DFT results

Compound; Symmetry; Case; Functional; Remark; Result
carbon; Fd-3m, cubic; Shockley partial of 90° character, Burgers vector 1/6⟨112⟩, line along ⟨110⟩, glide plane (111), core structure: glide set, with the double-period reconstruction, dipole array with cores 12 Å apart; HSE06 on r2SCAN geometries; this method missed its lab check; "highest occupied electronic state referenced to the bulk valence band edge (bulk Eg = 5.29 eV) 0.01 eV; E_LUMO − E_VBM(bulk) (bulk Eg = 5.29 eV) 4.81 eV"
indium mononitride; P6₃mc, hexagonal; Frank–Shockley partial dislocation, b = 1/6⟨2-203⟩, line direction ⟨11-20⟩, stacking fault on (0001), lowest-energy core structure found, dislocation dipole array with core separation 15 Å; HSE06 on r2SCAN geometries; "this method missed its lab check; the cell has little or no gap, so it may not be converged; bands overlap or are partly filled"; "highest occupied level relative to the bulk VBM, over both cores (bulk band gap 0.68 eV) 1.50 eV; lowest unoccupied level relative to the bulk VBM (over both cores, bulk band gap 0.68 eV) 1.58 eV"
GaN; P63mc; threading mixed (a+c) dislocation, Burgers vector 1/3⟨11-23⟩, line along [0001], glide plane (1-100), lowest core structure found, dipole array with cores 17 Å apart; HSE06 on r2SCAN geometries; this method missed its lab check; "highest occupied electronic state referenced to the bulk valence band edge (bulk Eg = 3.21 eV) 0.48 eV; E_LUMO − E_VBM(bulk) (bulk Eg = 3.21 eV) 2.78 eV"
aluminium nitride; P6₃mc, hexagonal; pure edge threading dislocation with b = 1/3⟨11-20⟩, Burgers vector 1/3⟨11-20⟩, line along [0001], glide plane (1-100), core structure: 4 ring, dipole array with cores 18 Å apart; dielectric-dependent r2SCAN hybrid on r2SCAN geometries; the same calculation in HSE06 missed its lab check; "highest occupied electronic state referenced to the bulk valence band edge (bulk Eg = 6.64 eV) 0.51 eV; E_LUMO − E_VBM(bulk) (bulk Eg = 6.64 eV) 5.84 eV"
SiC; P63mc; Frank partial of vacancy type, 4H polytype, Burgers vector 1/4[0001], line along ⟨11-20⟩, fault plane (0001), lowest core structure found, dipole array with cores 16 Å apart; r2SCAN; the same calculation in HSE06 missed its lab check; "highest occupied level relative to the bulk VBM, over both cores (bulk band gap 2.61 eV) 0.57 eV; lowest unoccupied level relative to the bulk VBM (over both cores, bulk band gap 2.61 eV) 1.74 eV"
boron monoarsenide; F-43m, cubic; screw-oriented perfect dislocation, Burgers vector 1/2⟨110⟩, line along ⟨110⟩, core structure: shuffle set, in the middle of a six-membered ring, dipole array with cores 17 Å apart; HSE06 on r2SCAN geometries; this method missed its lab check; "highest occupied electronic state referenced to the bulk valence band edge (bulk Eg = 1.84 eV) 0.16 eV; E_LUMO − E_VBM(bulk) (bulk Eg = 1.84 eV) 1.30 eV"
AlAs; F-43m; 30° Shockley partial, Burgers vector 1/6⟨112⟩, line along ⟨110⟩, glide plane (111), core structure: glide set, with its core atoms paired along the line, dipole array with cores 19 Å apart; r2SCAN; the same calculation in HSE06 missed its lab check; "highest occupied level relative to the bulk VBM, over both cores (bulk band gap 1.81 eV) 0.68 eV; lowest unoccupied level relative to the bulk VBM (over both cores, bulk band gap 1.81 eV) 1.40 eV"
zinc telluride; F-43m, cubic; Shockley partial of 90° character, Burgers vector 1/6⟨112⟩, line along ⟨110⟩, glide plane (111), core structure: glide set, unreconstructed, dipole array with cores 20 Å apart; HSE06 on r2SCAN geometries; this method missed its lab check; "highest occupied level relative to the bulk VBM, over both cores (bulk band gap 2.24 eV) 1.25 eV; lowest unoccupied level relative to the bulk VBM (over both cores, bulk band gap 2.24 eV) 1.96 eV"
gallium monoarsenide; F-43m, cubic; full 60° dislocation, Burgers vector 1/2⟨110⟩, line along ⟨110⟩, glide plane (111), core structure: glide set, with a 5/7 ring and a single period, dipole array with cores 20 Å apart; r2SCAN; the same calculation in HSE06 missed its lab check; "highest occupied level relative to the bulk VBM, over both cores (bulk band gap 0.96 eV) 0.16 eV; lowest unoccupied level relative to the bulk VBM (over both cores, bulk band gap 0.96 eV) 0.72 eV"
boron nitride; F-43m, cubic; screw-oriented perfect dislocation, b = 1/2⟨110⟩, line direction ⟨110⟩, lowest-energy core found, periodic dislocation dipole, core separation 13 Å; r2SCAN; the same calculation in HSE06 missed its lab check; "highest occupied electronic state referenced to the bulk valence band edge (bulk Eg = 5.0 eV) 1.66 eV; E_LUMO − E_VBM(bulk) (bulk Eg = 5.0 eV) 3.68 eV"
gallium monophosphide; F-43m, cubic; full 60° dislocation, Burgers vector 1/2⟨110⟩, line along ⟨110⟩, glide plane (111), core structure: glide set, with a 5/7 ring and a single period, dipole array with cores 19 Å apart; r2SCAN; the same calculation in HSE06 missed its lab check; "highest occupied level relative to the bulk VBM, over both cores (bulk band gap 1.85 eV) 0.22 eV; lowest unoccupied level relative to the bulk VBM (over both cores, bulk band gap 1.85 eV) 1.11 eV"
InAs; F-43m; 90° Shockley partial, Burgers vector 1/6⟨112⟩, line along ⟨110⟩, glide plane (111), core structure: glide set, with the double-period reconstruction, dipole array with cores 21 Å apart; r2SCAN; "the same calculation in HSE06 missed its lab check; a filled level lies in the conduction band, which a lone core would probably empty"; "highest occupied level relative to the bulk VBM, over both cores (bulk band gap 0.08 eV) 0.22 eV; lowest unoccupied level relative to the bulk VBM (over both cores, bulk band gap 0.08 eV) 0.37 eV"
Si; Fd-3m; 90° Shockley partial, Burgers vector 1/6⟨112⟩, line along ⟨110⟩, glide plane (111), core structure: glide set, with the double-period reconstruction, dipole array with cores 19 Å apart; dielectric-dependent r2SCAN hybrid on r2SCAN geometries; the same calculation in HSE06 missed its lab check; "highest occupied electronic state referenced to the bulk valence band edge (bulk Eg = 1.14 eV) 0.08 eV; E_LUMO − E_VBM(bulk) (bulk Eg = 1.14 eV) 0.96 eV"
gallium(III) antimonide; F-43m, cubic; sessile Lomer edge dislocation, Burgers vector 1/2⟨110⟩, line along ⟨110⟩, glide plane (001), core structure: 5/7 ring, dipole array with cores 22 Å apart; HSE06 on r2SCAN geometries; "this method missed its lab check; the cell has little or no gap, so it may not be converged; an electronic state is unsure; the crystal between the cell's cores is strongly sheared"; "highest occupied level relative to the bulk VBM, over both cores (bulk band gap 0.78 eV) 0.16 eV; lowest unoccupied level relative to the bulk VBM (over both cores, bulk band gap 0.78 eV) 0.26 eV"
boron monophosphide; F-43m, cubic; Shockley partial of 30° character, Burgers vector 1/6⟨112⟩, line along ⟨110⟩, glide plane (111), core structure: glide set, with its core atoms paired along the line, dipole array with cores 15 Å apart; dielectric-dependent r2SCAN hybrid on r2SCAN geometries; the same calculation in HSE06 missed its lab check; "highest occupied level relative to the bulk VBM, over both cores (bulk band gap 2.0 eV) 0.15 eV; lowest unoccupied level relative to the bulk VBM (over both cores, bulk band gap 2.0 eV) 1.71 eV"
zinc monoxide; P6₃mc, hexagonal; Frank–Shockley partial dislocation, b = 1/6⟨2-203⟩, line direction ⟨11-20⟩, stacking fault on (0001), lowest-energy core structure found, dislocation dipole array with core separation 13 Å; dielectric-dependent r2SCAN hybrid on r2SCAN geometries; the same calculation in HSE06 missed its lab check; "highest occupied level relative to the bulk VBM, over both cores (bulk band gap 3.36 eV) 1.05 eV; lowest unoccupied level relative to the bulk VBM (over both cores, bulk band gap 3.36 eV) 3.07 eV"
indium monophosphide; F-43m, cubic; Shockley partial of 90° character, Burgers vector 1/6⟨112⟩, line along ⟨110⟩, glide plane (111), core structure: glide set, with the single-period reconstruction, dipole array with cores 20 Å apart; r2SCAN; the same calculation in HSE06 missed its lab check; "highest occupied level relative to the bulk VBM, over both cores (bulk band gap 1.03 eV) 0.55 eV; lowest unoccupied level relative to the bulk VBM (over both cores, bulk band gap 1.03 eV) 0.88 eV"
cadmium(II) telluride; F-43m, cubic; Shockley partial of 90° character, Burgers vector 1/6⟨112⟩, line along ⟨110⟩, glide plane (111), core structure: glide set, unreconstructed, dipole array with cores 22 Å apart; HSE06 on r2SCAN geometries; "this method missed its lab check; the cell has little or no gap, so it may not be converged"; "highest occupied level relative to the bulk VBM, over both cores (bulk band gap 1.52 eV) 1.12 eV; lowest unoccupied level relative to the bulk VBM (over both cores, bulk band gap 1.52 eV) 1.35 eV"
germanium; Fd-3m, cubic; screw-oriented perfect dislocation, Burgers vector 1/2⟨110⟩, line along ⟨110⟩, core structure: glide set, reconstructed with a double period, dipole array with cores 20 Å apart; r2SCAN; the same calculation in HSE06 missed its lab check; "highest occupied electronic state referenced to the bulk valence band edge (bulk Eg = 0.34 eV) 0.05 eV; E_LUMO − E_VBM(bulk) (bulk Eg = 0.34 eV) 0.15 eV"
zinc monoselenide; F-43m, cubic; Shockley partial of 90° character, Burgers vector 1/6⟨112⟩, line along ⟨110⟩, glide plane (111), core structure: glide set, unreconstructed, dipole array with cores 19 Å apart; r2SCAN; the same calculation in HSE06 missed its lab check; "highest occupied level relative to the bulk VBM, over both cores (bulk band gap 1.88 eV) 1.35 eV; lowest unoccupied level relative to the bulk VBM (over both cores, bulk band gap 1.88 eV) 1.60 eV"
aluminium antimonide; F-43m, cubic; screw-oriented perfect dislocation, Burgers vector 1/2⟨110⟩, line along ⟨110⟩, core structure: glide set, reconstructed with a double period, dipole array with cores 21 Å apart; dielectric-dependent r2SCAN hybrid on r2SCAN geometries; the same calculation in HSE06 missed its lab check; "highest occupied electronic state referenced to the bulk valence band edge (bulk Eg = 1.92 eV) 0.20 eV; E_LUMO − E_VBM(bulk) (bulk Eg = 1.92 eV) 1.32 eV"
zinc monosulfide; F-43m, cubic; interstitial Frank partial, b = 1/3⟨111⟩, ξ = ⟨110⟩, SF plane (111), best core geometry from the search, dipole configuration under periodic boundary conditions, core spacing 19 Å; r2SCAN; the same calculation in HSE06 missed its lab check; "highest occupied level relative to the bulk VBM, over both cores (bulk band gap 2.71 eV) 0.75 eV; lowest unoccupied level relative to the bulk VBM (over both cores, bulk band gap 2.71 eV) 2.48 eV"